DFT results

Substitutional platinum complexed with substitutional boron (Pt_Si–B_Si) in Si (charge 0, spin 1/2, about C3v symmetry, nucleus: Pt with 1 B at 2.16 Å and 3 Si at 2.38 Å, part of the defect, 2.16 Å from the atom with the most spin) was studied in r²SCAN on HSE06 geometries, where its atomic spin population (Voronoi partitioning) equals 0.131 electrons.